Task: estimate the GGA-PBEsol result for an ultrathin sheet of GaS (-3% biaxial strain in its plane).
Answer: height difference Δz between the highest and lowest atoms 4.704 Å and maximum first-shell bond length around gallium 2.431 Å

Q: What does GGA-PBE give for an ultrathin sheet of CaH2O2 (-1.5% biaxial strain in its plane)?
A: The height difference Δz between the highest and lowest atoms is 4.256 Å, the distance from calcium to the closest atom in its first coordination shell is 2.368 Å and the maximum first-shell bond length around calcium is 2.368 Å.

Q: What does GGA-PBEsol give for an ultrathin sheet of Pb3GeSSe7 (remark: doubtful)?
A: The height difference Δz between the highest and lowest atoms is 3.581 Å.

Q: What does GGA-PBEsol give for an ultrathin sheet of CdS?
A: The height difference Δz between the highest and lowest atoms is 3.006 Å, the a is 3.726 Å and the average Cd-site bond length (5 nearest neighbors) is 2.657 Å.